Within HSE06, PbUTaS$_6$ (space group #163) is found to have a calculated E$_g$^dir of 1.00 eV.
MgPt$_4$Ga$_2$Al (space group #166) was studied in r²SCAN, where its B$_0$ equals 148 GPa.
MgHf$_2$Pd$_3$ (space group #164) was studied in r²SCAN, where its 5d-projected electron count per Hf site in the occupied bands equals 2.9, its barycentre of the filled part of the Hf 5d band referenced to the Fermi energy equals -2.85 eV, its 4d-projected electron count per Pd site in the occupied bands equals 9.2 and its barycentre of the filled part of the Pd 4d band referenced to the Fermi energy equals -3.90 eV.
Within r²SCAN, Ti$_6$VGa$_5$ (space group #10) is found to have a Drude plasma frequency of 1.71 eV, an RMS Fermi velocity of 1.86 ×10⁵ m/s, a ρλ of 34.6 ×10⁻¹⁶ Ω m², a lowest free-carrier plasma energy of 1.19 eV, a max. plasma freq. of 2.06 eV and a product of bulk resistivity and mean free path (ρ$_{0λ}$) along the optimal axis of 25.0 ×10⁻¹⁶ Ω m².
Within r²SCAN+U, TlNp$_2$F$_8$ (space group #12) is found to have a 6s-projected electron count per Tl site in the occupied bands of 1.9, a barycentre of the filled part of the Tl 6s band referenced to the Fermi energy of -3.92 eV, a 6p-projected electron count per Tl site in the occupied bands of 0.3, a barycentre of the filled part of the Tl 6p band referenced to the Fermi energy of -5.79 eV, a 6d-projected electron count per Np site in the occupied bands of 1.0 and a barycentre of the filled part of the Np 6d band referenced to the Fermi energy of -6.41 eV.
Within r²SCAN, Ba2Pd6GeTe (space group C2/m) is found to have a 5p-projected electron count per Ba site in the occupied bands of 6.0, a barycentre of the filled part of the Ba 5p band referenced to the Fermi energy of -13.72 eV, a 4d-projected electron count per Pd site in the occupied bands of 9.5, a barycentre of the filled part of the Pd 4d band referenced to the Fermi energy of -2.82 eV, a 4s-projected electron count per Ge site in the occupied bands of 1.4 and a barycentre of the filled part of the Ge 4s band referenced to the Fermi energy of -9.42 eV.
Within r²SCAN+rVV10, K2OsCOBr5 (space group Pnma) is found to have a m$_e$*[010] of 13 m_0.
CdZnIn4O8 (space group R3m) was studied in HSE06, where its calculated E$_g$^dir equals 2.06 eV and its calculated E$_{gap}$ with SO coupling equals 2.05 eV.
Within r²SCAN+rVV10, C$_{16}$H$_{14}$F$_6$N$_4$O$_6$S$_2$Te$_2$ (space group #2) is found to have a distance to the convex hull of 320 meV/atom, a cohesive energy of 4.66 eV/atom, a calculated density of 2.43 g cm⁻³ and a formation energy with SOC of -0.482 eV/atom.
Sc$_6$SbO$_{12}$ (space group #148) was studied in r²SCAN, where its mean Sc Bader volume equals 8.4 Å^3, its mean Sb Bader volume equals 8.8 Å^3 and its mean O Bader volume equals 13.1 Å^3.
Within r²SCAN+U, Sr2LaWO6 (space group P-1) is found to have an effective mass of holes in a direction inclined at 4° to [1−11] of 6.1 m_0, an effective mass of holes in a direction inclined at 8° to [1−1−1] of 10 m_0 and an effective mass of holes in a direction inclined at 9° to [110] of 41 m_0.
Within HSE06, K$_2$VS$_3$ (space group #2) is found to have a calculated VBM–CBM gap of 2.05 eV.
Pd$_2$Pt$_8$Zn (space group #12) was studied in r²SCAN, where its R at λ = 450 nm equals 68 %, its R at λ = 550 nm equals 73 %, its R at λ = 633 nm equals 75 % and its R at λ = 650 nm equals 75 %.
Sc$_6$As$_3$P$_2$S (space group #12) was studied in r²SCAN, where its V$_{zz}$ at the P nucleus equals -0.23 ×10²¹ V/m², its asymmetry parameter η of the P EFG tensor equals 0.53, its V$_{zz}$ at the S nucleus equals -0.70 ×10²¹ V/m², its asymmetry parameter η of the S EFG tensor equals 0.81, its size of the S NMR quadrupolar coupling C$_Q$ equals 1.18 MHz and its highest S NQR frequency equals 0.652 MHz.
Pd$_8$Cu$_2$Bi (space group #12) was studied in r²SCAN, where its interband contribution to ε$_2$ at 0.5 eV equals 86, its interband contribution to ε$_2$ at 0.75 eV equals 66, its interband contribution to ε$_2$ at 1 eV equals 51, its interband contribution to ε$_2$ at 1.25 eV equals 37, its interband contribution to ε$_2$ at 1.5 eV equals 30 and its interband contribution to ε$_2$ at 2 eV equals 19.
Within r²SCAN, ScTiZn2 (space group P4/mmm) is found to have a Fermi-level DOS projected onto Sc 3d orbitals (per eV per Sc atom) of 0.53, a Fermi-level DOS projected onto Ti 3d orbitals (per eV per Ti atom) of 0.64 and a Fermi-level DOS projected onto Zn 3d orbitals (per eV per Zn atom) of 0.008.
CdNp$_4$O$_{12}$ (space group #12) was studied in r²SCAN+U, where its distance to the convex hull equals 88 meV/atom and its calculated density equals 7.62 g cm⁻³.
V$_5$Co (space group #65) was studied in r²SCAN, where its DOS at E$_F$ equals 0.90 per eV per atom.
Sr$_5$Ag (space group #123) was studied in r²SCAN (remark: metallic, and in good metals electrons carry most of the heat), where its bulk-to-shear modulus ratio equals 2.41, its longitudinal sound velocity v$_L$ equals 2.72 km s⁻¹, its shear wave velocity equals 1.41 km s⁻¹, its v$_m$ equals 1.57 km s⁻¹, its T$_D$ equals 130 K and its minimum lattice contribution to the thermal conductivity equals 0.24 W m-1 K-1.
Within r²SCAN, Sc3Pd4In4 (space group Immm) is found to have an interband contribution to ε$_2$ at 3 eV of 12 and an interband contribution to ε$_2$ at 5 eV of 7.2.
Sr$_2$CoNpO$_6$ (space group #14) was studied in r²SCAN+U, where its valence band edge splitting ΔE$_v$ between spin channels equals 0.10 eV and its spin splitting between the conduction band edges equals 0.18 eV.
CaMnIn$_4$O$_8$ (space group #160) was studied in r²SCAN+U, where its 2p-projected electron count per O site in the occupied bands equals 5.0 and its barycentre of the filled part of the O 2p band referenced to the Fermi energy equals -3.57 eV.
Al2Ti7O15 (space group P-1) was studied in r²SCAN+U, where its C44 equals 65.9 GPa, its C55 equals 89.0 GPa, its C66 equals 108 GPa, its C14 equals -10.5 GPa, its C15 equals -0.3 GPa and its C16 equals 0.6 GPa.
Within r²SCAN, Sc$_4$N (space group #15) is found to have a logarithmic volume derivative of the magnetic moment of 1.21 and a modulus of hydrostatic compression of 76.7 GPa.
Sr$_2$Pd$_4$Zn$_3$Al (space group #115) was studied in r²SCAN, where its DOS at E$_F$ equals 0.41 per eV per atom.
Ba2Sr6RhPt (space group Fm-3m) was studied in r²SCAN, where its modulus of hydrostatic compression equals 20.5 GPa.
Within r²SCAN+rVV10, Rb3InTh2Te6 (space group C2/m) is found to have a 4p-projected electron count per Rb site in the occupied bands of 6.0, an occupied Rb 4p band centre relative to the VBM of -11.85 eV, a 5s-projected electron count per In site in the occupied bands of 1.9, an occupied In 5s band centre relative to the VBM of -3.16 eV, a 5p-projected electron count per In site in the occupied bands of 1.2 and a 6d-projected electron count per Th site in the occupied bands of 2.4.
Cs$_2$NiU$_3$O$_{12}$ (space group #166) was studied in r²SCAN+U shifted to the HSE06 gap, where its n(E ⊥ c) at 589 nm equals 2.41 and its RI at 589 nm (along c) equals 2.72.
C$_{22}$H$_{20}$N$_2$O$_{18}$U$_2$ (space group #2) was studied in r²SCAN+rVV10, where its average partial charge on nitrogen by Bader partitioning equals -1.35 e, its average partial charge on hydrogen by Bader partitioning equals 0.21 e, its average partial charge on uranium by Bader partitioning equals 3.08 e, its average partial charge on carbon by Bader partitioning equals 0.61 e and its average partial charge on oxygen by Bader partitioning equals -1.18 e.
Within r²SCAN, Ba$_2$PtSn$_3$ (space group #69) is found to have a 5p-projected electron count per Ba site in the occupied bands of 6.0, a barycentre of the filled part of the Ba 5p band referenced to the Fermi energy of -13.76 eV, a 5d-projected electron count per Pt site in the occupied bands of 9.3, a barycentre of the filled part of the Pt 5d band referenced to the Fermi energy of -2.75 eV, a 5s-projected electron count per Sn site in the occupied bands of 1.5 and a barycentre of the filled part of the Sn 5s band referenced to the Fermi energy of -7.30 eV.
Within r²SCAN+rVV10, Ca$_5$Sb$_3$O (space group #140) is found to have an unscreened intraband plasma energy of 2.21 eV, a minimum Drude plasma frequency over polarization directions of 0.20 eV, an energy of the lowest plasmon mode of 0.88 eV, a transparency window width above the plasmon energy of 0.13 eV, a solar absorptance at zero transmittance of 69 % and a daylight transmission at 10 nm thickness of 63 %.
Within r²SCAN, Sr$_2$Rh$_5$Ga$_4$ (space group #69) is found to have a C11 of 186 GPa, a C12 of 54.4 GPa, a C13 of 97.4 GPa, a C22 of 135 GPa, a C23 of 88.6 GPa and a C33 of 170 GPa.